Ga₄SnO₈ [No. 12] by PBEsol => Voigt–Reuss–Hill shear modulus 67.00 GPa, Hill-averaged Young's modulus 175.5 GPa, Hill-averaged Poisson ratio 0.310, speed of sound (longitudinal, polycrystalline) 6.490 km s⁻¹, polycrystalline transverse sound velocity 3.406 km s⁻¹
InAu₂Sb [No. 47] by PBEsol => volume per atom 22.4 Å3/atom
LaPdGe₂Si [No. 107] by LDA => volume per atom 18.8 Å3/atom
WPtAg [No. 129] by PET-OMat-S (machine-learned potential) => bulk modulus B_0 172 GPa
AlSCl [No. 156] by revPBE0 => calculated smallest valence-to-conduction band gap at the same k-point 6.006 eV
ScGaAl₂N₄ [No. 111] by DD-PBE0 => calculated smallest valence-to-conduction band gap at the same k-point 4.778 eV
PdNi₂AgSn₂ [No. 65] by PBEsol => electronic density of states near the Fermi level (within about 0.2 eV) 0.503 states/eV per atom, Voigt–Reuss–Hill shear modulus 45.39 GPa, Hill-averaged Young's modulus 121.4 GPa, Hill-averaged Poisson ratio 0.338, speed of sound (longitudinal, polycrystalline) 4.534 km s⁻¹, polycrystalline transverse sound velocity 2.246 km s⁻¹
HfPdAgAl [No. 216] by PBEsol => lowest ω_opt(Γ) (< 0 if imaginary) 99.65 cm^-1
Mg₂Pt [No. 15] by LDA => volume per atom 16.2 Å3/atom
MgSe [P42/mnm] by r²SCAN+D3(BJ) => lowest ω_opt(Γ) (< 0 if imaginary) 22.01 cm^-1, polarization-averaged long-wavelength refractive index 2.020, birefringence n_∥ − n_⊥ relative to the optic axis -0.003 [experiment: MgSe (phase not stated): refractive index 2.44 (at 589 nm)]
La3Bi6SbAs2 [C2/m] by r2SCAN => electronic density of states near the Fermi level (within about 0.4 eV) 0.545 states/eV per atom
VIrMn [No. 194] by LDA => electronic density of states near the Fermi level (within about 0.2 eV) 1.038 states/eV per atom
CoPdAg2In [P3m1], +2.4% biaxial strain in the (0001) plane by PBEsol => calculated electronic band gap 0.00 eV
SrZnOTe [No. 186] by r2SCAN => volume per atom 23.5 Å3/atom
SrAuGa₃ [No. 107], at the lattice parameters of SrNiGa₃ by r2SCAN => average nearest-neighbor distance 2.645 Å, average distance from the Au site to its 5 nearest neighbors 2.517 Å
YFAt₂ [No. 8] by r²SCAN+D3(BJ) => volume per atom 29.8 Å3/atom
Xe [No. 194], under an applied pressure of 3 GPa by sX-LDA (remark: without LO-TO splitting) => highest-frequency Γ mode without LO–TO splitting 92 cm^-1
ordered Mg₀.₅Zn₀.₅O [No. 65], (001) in-plane biaxial strain of -0.75% by r2SCAN => cell parameter a 7.708 Å, b lattice parameter 7.722 Å, unit cell dimension c 3.294 Å, crystal density 4.123 g/cm3, average nearest-neighbor distance 1.943 Å, minimum first-shell distance around O 1.934 Å
Ag₂B₂TeS₂Se [No. 5] by PET-OMat-S (machine-learned potential) => Debye temperature Θ_D from the average sound velocity 278.6 K
TiZr₃Mo₂C₃ [No. 156] by LDA => electronic density of states near the Fermi level (within about 0.2 eV) 1.040 states/eV per atom
SrYGa₄ [No. 216] by SevenNet-l3i5 (machine-learned potential) => bulk modulus B_0 58 GPa
Sr₂MgNSb [No. 123] by PBEsol => Voigt–Reuss–Hill shear modulus 44.18 GPa, Hill-averaged Young's modulus 105.5 GPa, Γ-point frequency of the computational cell's topmost phonon branch 441.8 cm^-1, Hill-averaged Poisson ratio 0.194, speed of sound (longitudinal, polycrystalline) 4.965 km s⁻¹, polycrystalline transverse sound velocity 3.060 km s⁻¹
Ni2AuCu [Cmmm] by HSE06 => electronic density of states near the Fermi level (within about 0.2 eV) 0.237 states/eV per atom, spin polarisation near the Fermi level -17.44 %, largest atomic spin magnetic moment 0.961 μ_B
InGaAl₂N₄ [No. 111], (001) in-plane biaxial strain of +1% by DSH => calculated electronic band gap 3.47 eV
Zn₂GeO₄ [No. 121] by LDA => heat of formation -1.74 eV per atom
GdYIr₃Ga [No. 160], under an applied pressure of 4 GPa by PBEsol => lowest ω_opt(Γ) (< 0 if imaginary) 55.68 cm^-1
ordered PdTe₁.₇₅Se₀.₂₅ [No. 156] by r2SCAN => electronic density of states near the Fermi level (within about 0.4 eV) 0.449 states/eV per atom, Γ-point frequency of the computational cell's topmost phonon branch 184.6 cm^-1, mixing enthalpy with respect to P3̄m1 PdTe₂ and P3̄m1 PdSe₂ 3.568 meV atom⁻¹
CdBe₄SSe₄ [No. 119] by r2SCAN => m_e* 0.46 m₀
In₂ZrF₆ [No. 12], -2% strain applied along the [100] axis by r²SCAN+SOC => volume per atom 19.1 Å3/atom
MgGeN₂ [No. 166], (101̄0) in-plane biaxial strain of -1.5% by r2SCAN (remark: without LO-TO splitting) => highest-frequency Γ mode without LO–TO splitting 720 cm^-1
LaTiC [No. 59] by r2SCAN (remark: doubtful) => Drude plasma energy ħω_p averaged over directions 2.961 eV
AlB₄P₃As₂ [No. 160], under an applied pressure of 6 GPa by LDA => volume per atom 13.2 Å3/atom